rhombohedral ordered Ge0.75Sn0.25 [R-3m] by PET-OMat-S (machine-learned potential) => volume per atom 27.0 Å³/atom